Computed values

At the r2SCAN+rVV10 level, a tetragonal P4mm BaTiO3(001) ferroelectric capacitor with Cr(001) electrodes under short-circuit boundary conditions (17 cation planes thick, ending in TiO2, bcc Cr strained to fit the film, abrupt single-domain model, at the interface that the polarization points toward) (remark: not checked against measurements) shows an areal density of contacts from the film's O to the electrode's Cr of 12.7 per nm², a shortest length of contacts from the film's O to the electrode's Cr of 1.88 Å, a mean length of contacts from the film's O to the electrode's Cr of 1.88 Å, an areal density of contacts from the film's Ti to the electrode's Cr of 31.8 per nm², a shortest length of contacts from the film's Ti to the electrode's Cr of 2.69 Å and a mean length of contacts from the film's Ti to the electrode's Cr of 2.78 Å.